Computed values

Crystal; System; Theory; Remark; Result
GaN; (B_Ga–V_Ga) defect complex, total magnetization (μB): 1 for q = +2, 0 for q = +1, metastable minimum for q = +1; HISS + one-dimensional multiphonon theory with HSE06 coupling; "the same atoms are lower as another defect; the spin is unsure; may be a broken-symmetry spin state; such values missed their lab check badly, and real capture can be far faster"; σp(T = 300 K) for direct multiphonon capture of a hole at a defect of charge +1 2.6e-18 cm²
monoclinic HfO₂; (Zr_Hf–Hᵢ) defect complex, overall spin moment 0 μB when the defect charge is +1, 1 μB when it is 0; HSE06 + one-dimensional multiphonon theory; "one charge is never the lowest (negative U); from an extrapolated curve; near or past the s-wave limit, so it only shows fast capture; such values missed their lab check badly, and real capture can be far faster"; "electron capture cross-section σn at 300 K via direct multiphonon emission, defect charge q = +1 before capture 6.8e-13 cm²; electron capture cross-section σn at 150 K via direct multiphonon emission, defect charge q = +1 before capture 1.5e-12 cm²; electron capture cross-section σn at 450 K via direct multiphonon emission, defect charge q = +1 before capture 4.2e-13 cm²; electron trapping coefficient at 300 K via direct multiphonon emission, trap charge state +1 prior to capture 6.4e-06 cm³/s; thermal activation energy of σn near 300 K, electron capture at q = +1 -0.03 eV"